Computed values

The B_Ga–V_As pair in ZB GaAs (charge 0, spin 1/2, about Cs symmetry, nucleus: As with 4 Ga at 2.45 to 2.46 Å, 5.87 Å from the atom with the most spin, mean of 2 alike) was studied in r²SCAN on HSE06 geometries (remark: this charge is never the stable one; the isotropic part lacks core polarization; in a test radical the isotropic part was over 25% off the all-electron value), where its ⁷⁵As isotropic hyperfine coupling constant a_iso equals 84.1 MHz and its axial component T of the As-75 hyperfine tensor (A∥ = a_iso + 2T) equals 6.24 MHz.